DFT results

Crystal, Method, Film–substrate separation [Å]
Ta(110) on ZrO2-ended BaZrO3(001) (cubic perovskite structure), r²SCAN+rVV10, 2.10
Rh(111) on PbF2(110) (fluorite structure), r²SCAN+rVV10, 2.26
Nb(110) on HfO2(001) (baddeleyite structure), r²SCAN+rVV10, 1.47
interface between CoAl(110) and LiCl(110), r²SCAN+rVV10, 2.45
Ta(110) on ZrO2(001) (baddeleyite structure), r²SCAN+rVV10, 1.38
interface between Pt(111) and CaF2(111), r²SCAN+rVV10, 2.54
interface between In(101) and MgO(110), r²SCAN+rVV10, 2.45
interface between CuAu(101) and TiO2-terminated SrTiO3(001), r²SCAN+rVV10, 2.25
interface between Cu(001) and rutile-type GeO2(110), r²SCAN+rVV10, 1.67
Rh(001) on Bi2O3(−101) (bismite structure), r²SCAN+rVV10, 1.98
Pb(001) on HfO2(100) (polar orthorhombic hafnia structure), r²SCAN+rVV10, 2.84
interface between Sn(100) and ZnF2(110), r²SCAN+rVV10, 2.28